Computed values

RPBE at r2SCAN's lattice gives a complex of O-site S and Si-site C in alpha-quartz SiO₂ (space group P3₂21) (charge 0, C1 symmetry, local vibrational mode: the highest of 3, in a phonon gap) (remark: its lab check passed, but had no case like this) a harmonic frequency of 950 1/cm.